Simulation summary

Compound & Symmetry & Method & Result \\
\hline
NbNF$_2$ & P3$_1$21, trigonal & PBEsol & ρ 3.79 g/cm³; signed distance to the hull of all other phases (positive above) 80 meV atom⁻¹ \\
ordered Zr$_{1.5}$Ti$_{1.5}$Mo$_2$Te$_{1.5}$Se$_2$S$_{6.5}$ & P3, trigonal & r2SCAN & ρ 4.49 g/cm³; signed distance to the hull of all other phases (positive above) 24 meV atom⁻¹; atomisation energy per atom 4.86 eV/atom; density of states at the Fermi level 0.04 per eV per atom \\